Calculated properties

ordered inverse spinel magnesium orthotitanate, titanium-site niobium (NbTi) by r2SCAN with HSE06 band edges → classical hole capture barrier (q = 0) 2.77 eV
Ga1 In1 O7 Zn4 (space group P6_3/mmc), electrons by HSE06 + SOC → maximum PF/τ at 300 K 2.0 ×10¹⁰ W/(m K² s), maximum PF/τ at 600 K 5.6 ×10¹⁰ W/(m K² s), maximum PF/τ at 900 K 9.8 ×10¹⁰ W/(m K² s)